Simulation summary

1. reaction Mo((CH3)3CN)2(N(CH3)2)2* → Mo(CH3C(CH2)(CH3)N)((CH3)3CN)(N(CH3)2)2* + H* on Mo(321) precovered with 5.4 Al per nm², cell cross-section 1.67 nm^2: harmonic transition-state theory on rev-vdW-DF2 (remark: this method missed its lab check on clean surfaces' barriers; may be too fast, as any rise to the separated fragments isn't counted) decadic logarithm of the forward rate coefficient in s⁻¹ at 200 °C 8.6, decadic logarithm of the forward rate coefficient in s⁻¹ at 300 °C 9.6, decadic logarithm of the forward rate coefficient in s⁻¹ at 400 °C 10.4, common logarithm of the reaction probability per molecule striking the surface from the gas at 300 °C 0.0
2. the reaction CH3CH2CHCH2* → CH3CHCHCH2* + H* on Ru(10-15): harmonic transition-state theory on optB88-vdW//rev-vdW-DF2 (remark: the same calculation in rev-vdW-DF2 missed its lab check on barriers) decadic logarithm of the forward rate coefficient in s⁻¹ at 200 °C 12.3, decadic logarithm of the forward rate coefficient in s⁻¹ at 300 °C 12.5, decadic logarithm of the forward rate coefficient in s⁻¹ at 400 °C 12.7, log10 of the reverse rate constant in s⁻¹ at 300 °C, per site at unit coverages 6.2, common logarithm of the reaction probability per molecule striking the surface from the gas at 300 °C 0.0